Simulation summary

According to HSE06 ΔSCF on r2SCAN geometries, a Zn atom (neighbours O at 1.91, 1.99, 2.09 and 2.26 Å; H at 1.81 Å; nearest metal Zn at 2.81 Å; 1.81 Å from the defect) at an O vacancy holding one H (charge +1; as H on metal; the missing O was bonded to 2 In, 1 Ga and 1 Zn; nearest metals In at 2.1 Å, Zn at 2.2 Å, Ga at 2.2 Å, In at 2.8 Å and Ga at 3.3 Å) in a-InGaZnO4 (cooling rate 3 K/ps) (remark: not checked against measurements; a learned potential made the glass; includes a lasting rearrangement of the glass; without the cell's charged background, about 0.2 eV higher per unit of positive charge) has an EB(Zn 2p) − ⟨EB(Zn 2p, defect-free film)⟩ of -0.06 eV.